- rhombohedral GeTe (germanium telluride) (space group #160), polar rhombohedral structure, shear along [-12-10] on (0001), other stresses fully relaxed: r2SCAN (remark: past the peak, where the crystal may have given way) length of the most stretched Ge–Te bond at 6.1% shear strain 3.417 Å